{"formula": "Ba4Sr4Ca5", "sg": "No. 87", "case": "(100) face, 7.4 Å film", "xc": "PBEsol", "DOS within ~0.2 eV of EF [states/eV per atom]": 1.359}
{"formula": "La3B2N4", "sg": "No. 71", "case": "(100) face, 5.4 Å film", "xc": "N12", "remark": "doubtful: the cells may differ in a second way, such as a distortion that only some of them made, so their differences needn't come from the stated change", "DOS within ~0.2 eV of EF [states/eV per atom]": 0.409}
{"formula": "D019 WIr3", "case": "(10-10) face, 19.0 Å film", "xc": "TM", "remark": "doubtful", "DOS within ~0.2 eV of EF [states/eV per atom]": 0.655}
{"formula": "Zr4TiIn5", "sg": "No. 123", "case": "(110) face, 8.7 Å film", "xc": "BEEF-vdW", "DOS within ~0.2 eV of EF [states/eV per atom]": 1.075}
{"formula": "EuPdGe3", "sg": "No. 107", "case": "(100) face, 4.4 Å film", "xc": "r2SCAN", "DOS within ~0.2 eV of EF [states/eV per atom]": 0.812, "spin polarization around the Fermi energy [%]": 36.34, "max. atomic spin moment ms [Bohr magnetons]": 6.899}
{"formula": "rock-salt AgF", "sg": "No. 225", "case": "(001) face, 12.2 Å film", "xc": "rev-vdW-DF2", "DOS within ~0.2 eV of EF [states/eV per atom]": 0.441}
{"formula": "IrAl2", "sg": "P-62m", "case": "(10-10) surface, 18.4 Å film", "xc": "r2SCAN+SOC", "DOS within ~0.2 eV of EF [states/eV per atom]": 0.317}
{"formula": "Ta", "sg": "Im-3m", "case": "(311) surface, 4.5 Å film", "xc": "LDA", "DOS within ~0.2 eV of EF [states/eV per atom]": 1.176}
{"formula": "WPt3Cu2", "sg": "P4/mmm", "case": "(110) surface, 7.8 Å film", "xc": "LDA", "DOS within ~0.2 eV of EF [states/eV per atom]": 0.693}
{"formula": "Sc3Rh4Zn", "sg": "R-3m", "xc": "r2SCAN", "DOS within ~0.2 eV of EF [states/eV per atom]": 0.285}
{"formula": "TaMo6", "sg": "No. 139", "case": "(100) face, 6.3 Å film", "xc": "HISS", "remark": "doubtful: the cells may differ in a second way, such as a distortion that only some of them made, so their differences needn't come from the stated change", "DOS within ~0.2 eV of EF [states/eV per atom]": 0.585}
{"formula": "TaAu4", "sg": "No. 139", "xc": "HSE06", "DOS within ~0.2 eV of EF [states/eV per atom]": 0.377}
{"formula": "PtPd4Cu4", "sg": "No. 139", "case": "(100) face, 8.0 Å film", "xc": "HSE06", "DOS within ~0.2 eV of EF [states/eV per atom]": 0.507}
{"formula": "Mg2Ir3Sb", "sg": "No. 164", "case": "(10-10) face, 3.8 Å film", "xc": "PBEsol", "DOS within ~0.2 eV of EF [states/eV per atom]": 1.196}
{"formula": "ZrNb2N", "sg": "No. 129", "case": "(101) face, 9.4 Å film", "xc": "r2SCAN", "DOS within ~0.2 eV of EF [states/eV per atom]": 0.817}
{"formula": "Zn3In", "case": "slab model of the (001) surface, about 8 Å thick, with Cd for the outermost In", "xc": "HSE06", "remark": "doubtful", "DOS within ~0.2 eV of EF [states/eV per atom]": 0.320}
{"formula": "CoTi2Ge2", "sg": "P4/mbm", "case": "(100) surface, 9.1 Å film", "xc": "SOGGA", "DOS within ~0.2 eV of EF [states/eV per atom]": 0.596}
{"formula": "BaAg3Sn", "sg": "No. 107", "xc": "PBEsol", "DOS within ~0.2 eV of EF [states/eV per atom]": 0.412}
{"formula": "Rh5CuAl6", "sg": "No. 71", "case": "(001) face, 19.1 Å film", "xc": "rev-vdW-DF2", "DOS within ~0.2 eV of EF [states/eV per atom]": 0.338}
{"formula": "β-ZrSi", "case": "(100) face, 9.3 Å film", "xc": "BLYP", "DOS within ~0.2 eV of EF [states/eV per atom]": 0.778}
{"formula": "Ni2CuIn", "sg": "No. 139", "case": "(100) face, 3.8 Å film", "xc": "optB88-vdW", "DOS within ~0.2 eV of EF [states/eV per atom]": 1.308}
{"formula": "AuCu4", "sg": "I4/mmm", "case": "(110) surface, 7.7 Å film", "xc": "r2SCAN", "DOS within ~0.2 eV of EF [states/eV per atom]": 0.284}
{"formula": "Ti5Mn4Co", "sg": "No. 123", "case": "(110) face, 8.3 Å film", "xc": "r2SCAN", "remark": "doubtful", "DOS within ~0.2 eV of EF [states/eV per atom]": 0.863, "spin polarization around the Fermi energy [%]": -37.93, "max. atomic spin moment ms [Bohr magnetons]": 3.377}
{"formula": "NpSi", "sg": "No. 63", "xc": "HISS", "DOS within ~0.2 eV of EF [states/eV per atom]": 0.708}